First-principles data

Formula  Symmetry  Case  Method  Calculated widest band gap in the vicinity of the Fermi level [eV]  Calculated energy gap between occupied and unoccupied states [eV]
ZrSnS$_{2}$Se$_{2}$  Pm, No. 6  neutral O at an interstitial site (O$_\text{i}$), supercell of 24 atoms  LDA  0.217  0.217